Simulation summary

amorphous oxide with a metal composition of In:Ga:Zn = 5:1:6, O atom (bonded to 2 In and 2 Zn at 1.97 to 2.22 Å), quenched sample no. 5, free of defects
functional: r²SCAN
remark: such values missed their lab check; a learned potential made the glass
quadrupole coupling C_Q of ¹⁷O: 2.99 MHz
field-gradient asymmetry η: 0.73

amorphous In-Zn mixed oxide with a molar In-to-Zn ratio of 2:1, Zn atom (neighbours O at 1.96, 2.00 and 2.03 Å; H at 1.64 Å; nearest metal Zn at 2.92 Å; 1.64 Å from the defect) at two interstitial H from a split H2 (charge 0; as one H on metal and a hydroxyl; the metals nearest to either H are Zn at 1.6 Å, Zn at 1.7 Å, In at 2.6 Å, Zn at 2.6 Å and In at 2.6 Å)
functional: r²SCAN
remark: such values missed their lab check; a learned potential made the glass
quadrupole coupling C_Q of ⁶⁷Zn: -15.5 MHz
field-gradient asymmetry η: 0.43

interstitial C near the interface of nitrided SiO2 on the polar faces of 4H-SiC, 0.4 Å into the 4H-SiC from interface 1, the Si face, (0001), of 4H-SiC against nitrided SiO2, bonded to 4 Si at charge +2, bonded to 4 Si at charge -2
functional: HSE
remark: one site in one model; the defect moves or rebonds away from this site
net spin moment (charge state 0): 2 μB
length of the C atom's shortest bond, to Si (charge state 0): 1.862 Å
intrinsic atomic orbital (IAO) charge of the C atom (charge state 0): -1.06 e
largest Hirshfeld spin of one atom, on C (charge state 0): 0.86 μB

clean (111) surface of rhodium, surface Rh atom (bonded to H and 9 Rh, and to C of the adsorbate; 0.3 Å above the adsorbate-free surface's top heavy atom) beside the adsorbed product of the step C5H5* → C5H4* + H* (earlier: Cp is adsorbed alone), coverage 1.01 × 10¹⁴ cm⁻²
functional: r²SCAN ΔSCF on r²SCAN+rVV10 geometries
remark: its lab check passed, but had no case like this; the product may have lower forms
core-level Rh 3d5/2 binding energy (from the Fermi level, calibrated to one measured line): 307.26 eV
core-level Rh 3d5/2 binding-energy shift (relative to the substrate's own line): 0.04 eV
initial-state part of the Rh 3d5/2 shift (relative to the substrate's own line): -0.23 eV
final-state (screening) part of the Rh 3d5/2 shift (relative to the substrate's own line): 0.27 eV

one Sb interstitial in phosphorus-doped silica glass with one P per eight Si, q = 0, average of the lowest-energy sites of the cells
functional: HSE06 on r²SCAN geometries
remark: not checked against measurements; the glass is a bond-switching model
solution energy (against a free Sb atom): 0.37 eV

bare Ti(0001), surface Ti atom (bonded to 10 Ti, and to Si of the adsorbate; 0.3 Å below the adsorbate-free surface's top heavy atom) beside the adsorbed product of the step SiH4 → SiH3* + H*, coverage 0.84 per nm²
functional: r²SCAN+rVV10
remark: the product may have lower forms
shortest bond length Ti-Ti: 2.67 Å
longest bond length Ti-Ti: 3.69 Å
bond length Ti-Si (to the adsorbate): 2.54 Å

monoclinic ZrO2 in P21/c, La on Zr's site next to N on O's site, charge 0, on the O site with 4 Zr at 2.15 to 2.27 Å
functional: r²SCAN
Bader charge of O (one atom 3.0 Å from the defect's centre): -1.35 e
Bader charge of O (one atom 3.1 Å from the defect's centre): -1.30 e
Bader charge of O (one atom 3.2 Å from the defect's centre): -1.29 e
Bader charge of O (mean over 2 atoms 3.3 Å from the defect's centre): -1.33 e
Bader charge of O (one atom 3.5 Å from the defect's centre): -1.35 e
Bader charge of O (one atom 3.6 Å from the defect's centre): -1.29 e

gaseous Ni(EtCp)H, name: (ethylcyclopentadienyl)hydridonickel
functional: CCSD(T)//ωB97X-D3(BJ)
remark: not checked against measurements
vertical ionization energy: 8.05 eV
adiabatic electron affinity: 1.28 eV
anion vertical detachment energy: 1.72 eV